{"formula": "InGaZnO4 quenched into the amorphous state at 3 K ps⁻¹", "case": "Zn atom (bonded to 5 O; 3.81 Å from the defect) at an O vacancy holding one H (charge +1; as H on metal; the missing O was bonded to 2 Ga and 1 Zn; nearest metals Ga at 1.7 Å, Zn at 1.8 Å, Ga at 2.1 Å, Zn at 3.6 Å and In at 3.6 Å)", "xc": "LAK on r2SCAN geometries", "remark": "such values missed their lab check; a learned potential made the glass; includes a lasting rearrangement of the glass", "electric quadrupole interaction constant C_Q(⁶⁷Zn) [MHz]": -24.2}
{"formula": "amorphous In-Ga-Zn oxide (In:Ga:Zn = 1:3:6)", "case": "Zn atom (bonded to 4 O; 3.60 Å from the defect) at an O vacancy holding one H (charge -1; as H on metal; the missing O was bonded to 1 In, 2 Ga and 1 Zn; nearest metals Ga at 1.7 Å, Ga at 1.7 Å, Zn at 1.9 Å, In at 2.6 Å and Ga at 3.2 Å)", "xc": "HSE06 on r2SCAN geometries", "remark": "such values missed their lab check; a learned potential made the glass; metals trap two of the electrons, and in HSE06 such forms are almost never as stable as charge +1", "electric quadrupole interaction constant C_Q(⁶⁷Zn) [MHz]": 48.5}
{"formula": "indium zinc oxide (amorphous, 1 In per 3 Zn)", "case": "Zn atom (bonded to 5 O; to 4 O without the defect; 2.54 Å from the defect) at interstitial H (charge +1; as a hydroxyl; nearest metals Zn at 2.5 Å, Zn at 2.5 Å, Zn at 2.6 Å, Zn at 2.6 Å and Zn at 2.6 Å)", "xc": "r2SCAN", "remark": "such values missed their lab check; a learned potential made the glass; includes a lasting rearrangement of the glass", "electric quadrupole interaction constant C_Q(⁶⁷Zn) [MHz]": 11.7, "EFG asymmetry parameter η": 0.70}
{"formula": "amorphous 2:1:1 indium-gallium-zinc oxide", "case": "Zn atom (bonded to 5 O; to 4 O without the defect; 3.73 Å from the defect) at interstitial H (charge -1; as a hydroxyl; nearest metals Ga at 2.5 Å, Ga at 2.6 Å, In at 2.7 Å, In at 2.7 Å and In at 2.8 Å)", "xc": "r2SCAN", "remark": "such values missed their lab check; a learned potential made the glass; metals trap two of the electrons, and in HSE06 such forms are almost never as stable as charge +1; includes a lasting rearrangement of the glass", "electric quadrupole interaction constant C_Q(⁶⁷Zn) [MHz]": 18.0, "EFG asymmetry parameter η": 0.76}
{"formula": "amorphous In-Ga-Zn oxide (In:Ga:Zn = 3:1:2)", "case": "Zn atom (bonded to 4 O at 1.95 to 2.08 Å), defect-free, quenched sample 7", "xc": "r2SCAN with semicore states", "remark": "such values missed their lab check; a learned potential made the glass; the sign means little, as η is near 1", "electric quadrupole interaction constant C_Q(⁶⁷Zn) [MHz]": -12.7}
{"formula": "amorphous 1:3:2 indium-gallium-zinc oxide", "case": "Zn atom (bonded to 4 O; 3.70 Å from the defect) at an O vacancy holding one H (charge +1; as H on metal; the missing O was bonded to 1 In, 1 Ga and 1 Zn; nearest metals Zn at 1.7 Å, Ga at 2.0 Å, In at 2.6 Å, Ga at 3.1 Å and Ga at 3.2 Å)", "xc": "LAK on r2SCAN geometries", "remark": "such values missed their lab check; a learned potential made the glass", "electric quadrupole interaction constant C_Q(⁶⁷Zn) [MHz]": 18.3}
{"formula": "amorphous In-Ga-Zn oxide (In:Ga:Zn = 1:1:2)", "case": "Zn atom (bonded to 4 O at 1.88 to 1.99 Å), defect-free, quenched sample 6", "xc": "LAK on r2SCAN geometries", "remark": "such values missed their lab check; a learned potential made the glass; the sign means little, as η is near 1", "electric quadrupole interaction constant C_Q(⁶⁷Zn) [MHz]": -19.7}
{"formula": "amorphous 1:1:4 indium-gallium-zinc oxide", "case": "Zn atom (bonded to 4 O; 3.84 Å from the defect) at interstitial H (charge -1; as a hydroxyl; nearest metals Zn at 2.4 Å, Zn at 2.5 Å, Ga at 2.5 Å, Ga at 2.8 Å and In at 3.2 Å)", "xc": "LAK on r2SCAN geometries", "remark": "such values missed their lab check; a learned potential made the glass; it may ionize in a larger cell; metals trap two of the electrons, and in HSE06 such forms are almost never as stable as charge +1; includes a lasting rearrangement of the glass", "electric quadrupole interaction constant C_Q(⁶⁷Zn) [MHz]": 40.8}
{"formula": "gallium zinc oxide (amorphous, 1 Ga per 5 Zn)", "case": "Zn atom (bonded to 4 O; 2.95 Å from the defect) at interstitial H (charge -1; as H on metal; nearest metals Ga at 1.6 Å, Zn at 2.0 Å, Zn at 2.8 Å, Zn at 2.9 Å and Zn at 3.1 Å)", "xc": "HSE06 on r2SCAN geometries", "remark": "such values missed their lab check; a learned potential made the glass; usually not the lowest form at this charge; includes a lasting rearrangement of the glass", "electric quadrupole interaction constant C_Q(⁶⁷Zn) [MHz]": -9.6}
{"formula": "indium zinc oxide (amorphous, 1 In per 2 Zn)", "case": "Zn atom (neighbours O at 1.88, 2.00 and 2.01 Å; H at 1.65 Å; nearest metal Zn at 2.70 Å; 1.65 Å from the defect) at interstitial H (charge -1; as H on metal; nearest metals Zn at 1.6 Å, In at 1.9 Å, Zn at 2.7 Å, Zn at 2.8 Å and Zn at 2.8 Å)", "xc": "HSE06 on r2SCAN geometries", "remark": "such values missed their lab check; a learned potential made the glass; the structure isn't a minimum in HSE06; usually not the lowest form at this charge", "electric quadrupole interaction constant C_Q(⁶⁷Zn) [MHz]": -20.5, "EFG asymmetry parameter η": 0.52}
{"formula": "amorphous 2:1:2 indium-gallium-zinc oxide", "case": "Zn atom (neighbours O at 1.93, 2.03, 2.05 and 2.14 Å; H at 1.79 Å; nearest metal Zn at 2.88 Å; 1.79 Å from the defect) at interstitial H (charge -1; as H on metal; nearest metals Zn at 1.8 Å, In at 1.8 Å, Zn at 3.0 Å, Ga at 3.0 Å and In at 3.0 Å)", "xc": "LAK on r2SCAN geometries", "remark": "such values missed their lab check; a learned potential made the glass; usually not the lowest form at this charge; includes a lasting rearrangement of the glass", "electric quadrupole interaction constant C_Q(⁶⁷Zn) [MHz]": 19.7, "EFG asymmetry parameter η": 0.79}
{"formula": "amorphous In-Ga-Zn oxide (In:Ga:Zn = 4:1:1)", "case": "Zn atom (bonded to 5 O at 2.02 to 2.22 Å) (the lower in coupling of 2 such), defect-free, quenched sample 4", "xc": "LAK on r2SCAN geometries", "remark": "such values missed their lab check; a learned potential made the glass", "electric quadrupole interaction constant C_Q(⁶⁷Zn) [MHz]": -7.8}
{"formula": "amorphous In-Ga-Zn oxide (In:Ga:Zn = 2:3:1)", "case": "Zn atom (bonded to 4 O; 3.68 Å from the defect) at an O vacancy (charge +2; the missing O was bonded to 1 In and 2 Ga; nearest metals Ga at 2.2 Å, In at 2.3 Å, Ga at 2.4 Å, Ga at 3.4 Å and Zn at 3.5 Å)", "xc": "LAK on r2SCAN geometries", "remark": "such values missed their lab check; a learned potential made the glass", "electric quadrupole interaction constant C_Q(⁶⁷Zn) [MHz]": -23.1}
{"formula": "amorphous In-Ga-Zn oxide (In:Ga:Zn = 1:2:1)", "case": "Zn atom (bonded to 4 O at 1.94 to 2.02 Å), defect-free, quenched sample 3", "xc": "r2SCAN with semicore states", "remark": "such values missed their lab check; a learned potential made the glass; the sign means little, as η is near 1", "electric quadrupole interaction constant C_Q(⁶⁷Zn) [MHz]": -16.7}
{"formula": "indium zinc oxide (amorphous, 1 In per 5 Zn)", "case": "Zn atom (neighbours O at 1.90, 1.90 and 1.92 Å; nearest metal Zn at 2.91 Å; 2.17 Å from the defect) at an O vacancy (charge +2; the missing O was bonded to 2 In and 2 Zn; nearest metals In at 1.8 Å, Zn at 2.2 Å, Zn at 2.5 Å, In at 2.9 Å and Zn at 3.2 Å)", "xc": "LAK on r2SCAN geometries", "remark": "such values missed their lab check; a learned potential made the glass", "electric quadrupole interaction constant C_Q(⁶⁷Zn) [MHz]": 54.2, "EFG asymmetry parameter η": 0.25}
{"formula": "indium zinc oxide (amorphous, 1 In per 1 Zn)", "case": "Zn atom (neighbours O at 1.94, 1.94, 2.03, 2.25 and 2.27 Å; nearest metal Zn at 2.94 Å; 2.42 Å from the defect) at interstitial H (charge +1; as a hydroxyl; nearest metals Zn at 2.4 Å, In at 2.5 Å, Zn at 2.6 Å, In at 2.6 Å and In at 2.7 Å)", "xc": "HSE06 on r2SCAN geometries", "remark": "such values missed their lab check; a learned potential made the glass", "electric quadrupole interaction constant C_Q(⁶⁷Zn) [MHz]": -23.5, "EFG asymmetry parameter η": 0.77}
{"formula": "amorphous 5:1:3 indium-gallium-zinc oxide", "case": "Zn atom (bonded to 5 O at 2.01 to 2.11 Å), defect-free, quenched sample 3", "xc": "r2SCAN with semicore states", "remark": "such values missed their lab check; a learned potential made the glass", "electric quadrupole interaction constant C_Q(⁶⁷Zn) [MHz]": 21.5}
{"formula": "gallium zinc oxide (amorphous, 2 Ga per 1 Zn)", "case": "Zn atom (bonded to 4 O at 2.01 to 2.04 Å), defect-free, quenched sample 2", "xc": "r2SCAN", "remark": "such values missed their lab check; a learned potential made the glass", "electric quadrupole interaction constant C_Q(⁶⁷Zn) [MHz]": 26.3, "EFG asymmetry parameter η": 0.17}